Q: What does PET-MAD-S 1.6 (machine-learned potential) give for rhombohedral ZrTi3V6Ir2 (space group R3m)?
A: The volume is 15.5 Å³/atom.